Calculated properties

| Formula | Space group | Functional | Static dielectric constant ε$_0$ | experiment |
|---|---|---|---|---|
| trigonal LaScO$_3$ | P-3m1 | DFT-PBEsol | 28.2 | LaScO3 (Pnma): static permittivity 30 (298 K) |